According to PBEsol, the tetragonal Ta2MoPd(110) surface (No. 123) (slab thickness = 6.9 Å) has a surface energy of 2.47 J/m².
At the PBEsol+D3 level, the orthorhombic BeZn2Te3(100) surface (No. 44) (slab thickness = 4.2 Å) (remark: doubtful: it includes the strain energy of another functional's geometry) shows a surface energy of 0.53 J/m².
According to HSE06, the tetragonal Sc2NiGa(110) surface (No. 123) (slab thickness = 9.1 Å) (remark: doubtful: it includes the strain energy of another functional's geometry) has a surface energy of 1.35 J/m².
At the r2SCAN level, the tetragonal UCu2Ge2(100) surface (No. 139) (slab thickness = 7.9 Å) shows a surface energy of 1.62 J/m².
According to AM05, the monoclinic Ag4Zn(110) surface (No. 12) (slab thickness = 10.2 Å) has a surface energy of 1.37 J/m².
At the r2SCAN level, the B19 WIr(110) surface (slab thickness = 8.2 Å) shows a surface energy of 3.50 J/m².
At the r2SCAN level, the tetragonal LaPtGa3(100) surface (No. 107) (slab thickness = 8.7 Å) shows a surface energy of 1.19 J/m².
At the MACE-MPA-0 (machine-learned potential) level, the monoclinic TaW2Mo8(110) surface (No. 12) (slab thickness = 8.3 Å) shows a surface energy of 3.27 J/m².
At the HSE06 level, the rhombohedral CoPd(0001) surface (No. 166) (slab thickness = 8.4 Å) (remark: doubtful: it includes the strain energy of another functional's geometry) shows a surface energy of 0.65 J/m².
At the HSE06 level, the (100) surface of TaWMo2 (Immm) (11.1 Å film) (remark: doubtful: it includes the strain energy of another functional's geometry) shows a surface energy of 3.93 J/m².
According to PBEsol, the tetragonal Ti8In(100) surface (No. 139) (slab thickness = 4.4 Å) has a surface energy of 2.23 J/m².
According to HSE06, the tetragonal YNbO4(101) surface (No. 88) (slab thickness = 14.0 Å) has a surface energy of 1.09 J/m².
According to PBEsol, the orthorhombic SrAu3Sn3(001) surface (No. 59) (slab thickness = 9.5 Å) has a surface energy of 0.59 J/m².
At the optB88-vdW level, the orthorhombic TiCo(100) surface (No. 62) (slab thickness = 7.8 Å) (remark: doubtful: it includes the strain energy of another functional's geometry) shows a surface energy of 2.54 J/m².
At the r2SCAN level, the monoclinic ordered SnSe0.25Te0.75(110) surface (No. 13) (slab thickness = 11.1 Å) (remark: doubtful: it includes the strain energy of another functional's geometry) shows a surface energy of 0.20 J/m².
According to r2SCAN, the monoclinic Co2Hf3Ge4(010) surface (No. 12) (slab thickness = 6.0 Å) (remark: doubtful) has a surface energy of 1.61 J/m².
At the PBEsol level, the tetragonal Ti2Mo2Rh(110) surface (No. 139) (slab thickness = 8.8 Å) shows a surface energy of 2.62 J/m².
According to HSE12s, the tetragonal ZrV2Ga4(101) surface (No. 139) (slab thickness = 8.0 Å) (remark: doubtful: it includes the strain energy of another functional's geometry) has a surface energy of 1.66 J/m².
According to HSE06, the (010) surface of Ag2Te2S (C2/m) (4.2 Å film) (remark: doubtful: it includes the strain energy of another functional's geometry) has a surface energy of 0.21 J/m².
According to EAM (force field), the trigonal CoNi3Cu2(0001) surface (No. 164) (slab thickness = 6.1 Å) has a surface energy of 1.87 J/m².
According to PBEsol, the tetragonal Rh2PdSn(100) surface (No. 139) (slab thickness = 8.1 Å) has a surface energy of 1.83 J/m².
At the PBEsol level, the orthorhombic TaWSi(010) surface (No. 46) (slab thickness = 12.0 Å) shows a surface energy of 3.25 J/m².
According to HSE06, the trigonal In2Al2PAs3(11-20) surface (No. 156) (slab thickness = 6.2 Å) has a surface energy of 0.59 J/m².
At the PET-MAD-S 1.6 (machine-learned potential) level, the hexagonal ScPo(11-20) surface (No. 194) (slab thickness = 6.0 Å) shows a surface energy of 0.44 J/m².